First-principles data

r2SCAN ΔSCF on r2SCAN+rVV10 geometries predicts that a surface Ga atom (bonded to 3 O, and to N of the adsorbate; level with the adsorbate-free surface's top heavy atom; Ga-O 1.78 to 1.88 Å, Ga-adsorbate N 2.05 Å) beside reacted SiMe2(NMe2)2 (split into C4H12NSi (on Ga and O) and C2H6N (on Ga)) on bare β-Ga2O3(010) (coverage 0.73 per nm²) (remark: its lab check passed, but had no case like this; the surface is metastable, as it has a lower form; its calibration, in a metal, may not carry over; other products may be lower) has a BE(Ga 2p3/2) relative to E_vac of the surface prior to adsorption (single-line experimental calibration) of 1122.92 eV.
r2SCAN ΔSCF on r2SCAN+rVV10 geometries predicts that a Ga atom (in C2H5Ga; bonded to C, and to 3 Ta of the surface) of reacted GaEt3 (split into C2H5Ga (on Ta), C2H5 (on Ta), C2H4 (on Ta) and H (on Ta)) on pristine Ta(110) (adsorbate coverage of 0.81 per nm²) (remark: its lab check passed, but had no case like this; its calibration, in a metal, may not carry over; other products may be lower) has a Ga 2p3/2 BE (vs. E_F, one-point calibration to experiment) of 1115.89 eV.
r2SCAN ΔSCF on r2SCAN+rVV10 geometries gives a surface Ga atom (bonded to 3 As, and to Cl of the adsorbate; 0.4 Å below the adsorbate-free surface's top heavy atom) beside intact adsorbed AlMe2Cl on bare GaAs(110) surface (adsorbate coverage of 0.74 per nm²) (remark: its lab check passed, but had no case like this; its calibration, in a metal, may not carry over) a BE(Ga 2p3/2) relative to E_vac of the surface prior to adsorption (single-line experimental calibration) of 1121.96 eV.
PBEsol ΔSCF on r2SCAN+rVV10 geometries gives a surface Ga atom (bonded to 3 O, and to N of the adsorbate; 1.0 Å below the adsorbate-free surface's top heavy atom) beside reacted Zr(NEtMe)4 (turned into C12H33N4Zr (with H from the slab, on Ga and O)) on amorphous InGaZnO4 with 6.9 OH per nm² (coverage 0.43 per nm²) (remark: its lab check passed, but had no case like this; one small patch, and a learned potential made the glass; the surface is metastable, as it has a lower form; its calibration, in a metal, may not carry over; other products may be lower) a BE(Ga 2p3/2) relative to E_vac of the surface prior to adsorption (single-line experimental calibration) of 1121.61 eV.
PBEsol ΔSCF on r2SCAN+rVV10 geometries gives a Ga atom (bonded to 3 C, and to 3 Co of the surface) of intact adsorbed GaMe3 on bare Co(0001) (coverage 1.19 per nm²) (remark: its lab check passed, but had no case like this; its calibration, in a metal, may not carry over; at best metastable, as a reacted form is lower) a Ga 2p3/2 BE (vs. E_F, one-point calibration to experiment) of 1115.66 eV.
PBEsol ΔSCF on r2SCAN+rVV10 geometries predicts that a surface Ga atom (bonded to H and 3 N; 0.1 Å below the adsorbate-free surface's top heavy atom) beside reacted B2H6 (rearranged) on bare GaN(10-10) surface (adsorbate coverage of 1.01 per nm²) (remark: its lab check passed, but had no case like this; its calibration, in a metal, may not carry over; other products may be lower) has a BE(Ga 2p3/2) relative to E_vac of the surface prior to adsorption (single-line experimental calibration) of 1122.35 eV.
r2SCAN ΔSCF on r2SCAN+rVV10 geometries gives a Ga atom (in C2H6Ga; bonded to 2 C, and to 2 O of the surface) of the adsorbed product of the step O-H* + GaMe3 → O-GaMe2* + CH4 on bixbyite (Ia-3) In2O3 with a hydroxylated (111) face carrying bridging OH at an areal density of 3.4 nm⁻² (adsorbate coverage of 0.56 per nm²) (remark: its lab check passed, but had no case like this; its calibration, in a metal, may not carry over; the product may have lower forms) a BE(Ga 2p3/2) relative to E_vac of the surface prior to adsorption (single-line experimental calibration) of 1121.06 eV.
RPBE ΔSCF on r2SCAN+rVV10 geometries gives a Ga atom (in C2H6Ga; bonded to 2 C, and to 3 Pt of the surface) of the adsorbed product of the step GaMe3 → GaMe2* + Me* on pristine Pt(111) (adsorbate coverage of 0.94 per nm²) (remark: its lab check passed, but had no case like this; the program warned about the relaxation's electronic state; its calibration, in a metal, may not carry over; the product may have lower forms) a Ga 2p3/2 BE (vs. E_F, one-point calibration to experiment) of 1115.86 eV.
PBEsol ΔSCF on r2SCAN+rVV10 geometries predicts that a Ga atom (in C4H10GaO3; bonded to O and C, and to 2 O of the surface) of the adsorbed product of the step O-GaEt2* + O3 → O-GaEt(OOOEt)* (earlier: GaEt3 binds at O-H and loses Et as C2H6) on α-cristobalite SiO2 (101) with silanol number α_OH = 4.9 nm⁻² (single silanols) (adsorbate coverage of 0.61 per nm²) (remark: its lab check passed, but had no case like this; its calibration, in a metal, may not carry over; the product may have lower forms) has a BE(Ga 2p3/2) relative to E_vac of the surface prior to adsorption (single-line experimental calibration) of 1123.16 eV.